{"compound": "MoSiC2", "space_group": "R3m", "system": "neutral C-on-Mo antisite, 28-atom cell, from the pure elements", "method": "PBEsol", "defect formation enthalpy ΔH_f [eV]": 2.0}
{"compound": "CrMgO₄", "space_group": "Cmcm, no. 63", "system": "neutral antisite magnesium on the chromium sublattice, simulation box of 36 atoms", "method": "PBE+U", "net spin magnetic moment per cell [μB]": 2, "maximum local spin moment [μB]": 0.401}
{"compound": "ordered Sn₀.₂₅Ge₀.₇₅", "space_group": "R3m, no. 160", "system": "(112̄0) facet, H-passivated thin film, t = 8.3 Å", "method": "LDA", "valence band maximum below the vacuum level [eV]": 4.5}
{"compound": "GaInNAs", "space_group": "P3m1, no. 156", "system": "(112̄0) facet, slab thickness = 7.5 Å", "method": "PBEsol", "valence band maximum below the vacuum level [eV]": 5.1}
{"compound": "BiAsSe₂Te", "space_group": "R3m, no. 160", "system": "atomically thin sheet, 1 monolayer", "method": "LDA", "remark": "doubtful", "valence band maximum below the vacuum level [eV]": 6.0}
{"compound": "Ru2CoPtAl4", "space_group": "P4/mmm", "system": "(110) surface, 8.4 Å film", "method": "r²SCAN", "DOS within ~0.2 eV of E_F [states/eV per atom]": 0.541}
{"compound": "GeNiSi", "system": "(110)-oriented film, about 8 Å thick, with iron in place of the outermost silicon", "method": "PBEsol", "DOS within ~0.2 eV of E_F [states/eV per atom]": 0.607, "spin polarization near the Fermi level [%]": -24.34, "maximum local spin moment [μB]": 2.847}
{"compound": "GeSSe", "space_group": "P3m1", "system": "neutral S-on-Se antisite (site 1 of 2), 24-atom cell, from the pure elements", "method": "PBE+D3(BJ)", "defect formation enthalpy ΔH_f [eV]": -0.3}
{"compound": "V₂NbTa₃AsP₅", "space_group": "Cm, no. 8", "method": "PBE", "DOS within ~0.4 eV of E_F [states/eV per atom]": 0.309}
{"compound": "GeSiO4", "space_group": "C2221", "system": "F substituting for O (site 2 of 2), 1 in 16", "method": "SevenNet-0 (machine-learned potential)", "substitutional energy [eV]": 0.9}
{"compound": "Ge2STe", "space_group": "Cm", "system": "(010) surface, 8.0 Å film", "method": "TPSS", "calculated bandgap [eV]": 0.8}
{"compound": "Ga₄Pt", "space_group": "Ccce, no. 68", "method": "r²SCAN", "remark": "doubtful", "DOS within ~0.4 eV of E_F [states/eV per atom]": 0.370}
{"compound": "TaTiSi₄", "space_group": "Amm2, no. 38", "system": "germanium-for-silicon substitution (site 4 of 4), 12.5% Ge substitution", "method": "PBEsol", "DOS within ~0.4 eV of E_F [states/eV per atom]": 0.436}
{"compound": "WAs₂", "space_group": "C2/m, no. 12", "method": "PBE", "minimum interatomic distance [Å]": 2.471}
{"compound": "Nb", "space_group": "Im-3m", "system": "(111) surface, 6.6 Å film", "method": "PBEsol", "average nearest-neighbor distance [Å]": 2.653, "slab thickness d between the centres of the outermost atoms [Å]": 4.982, "minimum interatomic distance [Å]": 2.491}
{"compound": "GeBi2Te4", "space_group": "R3m", "system": "sheet, 1 layer", "method": "HSE06", "remark": "doubtful", "valence band maximum below the vacuum level [eV]": 4.8}